Calculated properties

Q: What does r²SCAN give for Pd2AgBi (space group Fm-3m)?
A: The calculated band gap with spin-orbit coupling is 0.00 eV.

Q: What does r2SCAN+rVV10 give for C28H40O2 (space group P-1)?
A: The electron mass (at 2° from a) is 5.1 m_e and the electron mass (at 2° from the normal to the ac plane) is 25 m_e.

Task: estimate the r²SCAN result for Sc2MgC (space group P63/mmc).
Answer: electrons per atom (filled shells, Sc 3d) 1.8, band centre from the Fermi level (filled shells, Sc 3d) -1.94 eV, electrons per atom (filled shells, C 2p) 3.5 and band centre from the Fermi level (filled shells, C 2p) -2.31 eV

Task: estimate the r²SCAN result for U3VSb5 (space group P63/mcm).
Answer: states at the Fermi level per eV per atom of its element (U 6d) 0.19, states at the Fermi level per eV per atom of its element (U 5f) 0.98, states at the Fermi level per eV per atom of its element (V 3d) 0.51, states at the Fermi level per eV per atom of its element (Sb 5s) 0.014 and states at the Fermi level per eV per atom of its element (Sb 5p) 0.22

Q: What does r²SCAN give for Mg16PtZn12 (space group Cm)?
A: The states at the Fermi level per eV per atom of its element (Pt 5d) is 0.13 and the states at the Fermi level per eV per atom of its element (Zn 3d) is 0.005.

Task: estimate the r²SCAN result for MnRh5S (space group P4/mmm).
Answer: colour CIELAB (L*) 81, colour CIELAB (a*) 1, colour CIELAB (b*) -1 and colour CIELAB (C*) 2

Task: estimate the r²SCAN result for LaYGa2Al2 (space group P-3m1).
Answer: nearest neighbours (Ga–Al) 2.48 Å, nearest neighbours (Y–Ga) 3.21 Å and nearest neighbours (La–Al) 3.35 Å

Q: What does r²SCAN give for Zr2TiNi2 (space group P4/mbm)?
A: The nearest neighbours (Ni–Ni) is 2.54 Å, the nearest neighbours (Zr–Ni) is 2.62 Å and the nearest neighbours (Ti–Ni) is 2.83 Å.

Task: estimate the r²SCAN result for ScRu6P4 (space group P-6m2).
Answer: permittivity at 633 nm (ε1) 6.9 and permittivity at 633 nm (ε2) 24

Task: estimate the r2SCAN+rVV10 result for NbOF3 (space group P42/mnm).
Answer: field gradient Vzz (Nb) -17.3 ×10²¹ V/m², field gradient's asymmetry (Nb) 0.11, quadrupole coupling size (Nb) 134 MHz, highest NQR line (Nb) 22.2 MHz, field gradient Vzz (O) 1.37 ×10²¹ V/m² and field gradient's asymmetry (O) 0.50

Q: What does r²SCAN give for ScNiAlN (space group P4/nmm)?
A: The plasma frequency is 4.21 eV, the rms Fermi velocity is 4.94 ×10⁵ m/s, the resistivity times mean free path is 14.3 ×10⁻¹⁶ Ω m², the lowest plasma frequency is 3.48 eV, the highest plasma frequency is 4.53 eV and the resistivity times mean free path along best axis is 12.2 ×10⁻¹⁶ Ω m².

Task: estimate the r²SCAN result for Ti8AgZn3 (space group P4/mmm).
Answer: interband ε2 (0.5 eV) 31, interband ε2 (0.75 eV) 21, interband ε2 (1 eV) 32, interband ε2 (1.25 eV) 31, interband ε2 (1.5 eV) 33 and interband ε2 (2 eV) 31

Q: What does r²SCAN give for Y4N2S3 (space group Pnnm)?
A: The elastic constant (C11) is 68.7 GPa, the elastic constant (C12) is 58.2 GPa, the elastic constant (C13) is 45.7 GPa, the elastic constant (C22) is 167 GPa, the elastic constant (C23) is 64.9 GPa and the elastic constant (C33) is 189 GPa.

Task: estimate the r2SCAN+rVV10 result for C14H15NO (space group P-1).
Answer: energy of formation -0.06 eV/atom

Task: estimate the r2SCAN+rVV10 result for Al(HPO4)(H2PO4)·4H2O (space group P21).
Answer: hole density of states mass 17 m_e, effective density of valence states at 300 K 1.8e+21 per cm³ and distance to the next valence band 0.00 eV

Q: What does r²SCAN give for CaAg2GaAl (space group Imm2)?
A: The field gradient Vzz (Ca) is 1.09 ×10²¹ V/m², the field gradient's asymmetry (Ca) is 0.70, the quadrupole coupling size (Ca) is 1.08 MHz, the highest NQR line (Ca) is 0.219 MHz, the field gradient Vzz (Ga) is 0.77 ×10²¹ V/m² and the field gradient's asymmetry (Ga) is 0.82.